First-principles data

With DD-PBE0, we obtain for H at an interstitial site in low-density amorphous InGaZnO4, ρ = 5.24 g cm⁻³ (168-atom sample no. 5) (remark: a learned potential made the glass; not checked against measurements) a transition level below conduction band (+1/-1, between each charge's most stable site, counting only the hydride at -1) of -0.20 eV and a transition level below conduction band (+1/-1, between each charge's most stable site) of 0.11 eV.

With HSE06, we obtain for an As atom occupying an O lattice site (As_O) in α-quartz SiO2 (in its lowest form at each charge) (remark: not checked against measurements) a transition level above valence band (0/-1) of 5.12 eV, a pressure coefficient of the transition level's height above the valence band (0/-1) of 42 meV/GPa and a pressure coefficient of the transition level's depth below the conduction band (0/-1) of 63 meV/GPa.